Simulation summary

r2SCAN meta-GGA predicts that calcium molybdenum oxide (CaMoO$_{4}$) in I4$_{1}$/amd has an electron density of states mass of 1.2 m_e, an effective density of conduction states at 300 K of 3.4e+19 per cm³, a distance to the next conduction band of 0.58 eV, a hole mass of 6.0 m_e, a hole density of states mass of 9.8 m_e and an effective density of valence states at 300 K of 7.7e+20 per cm³.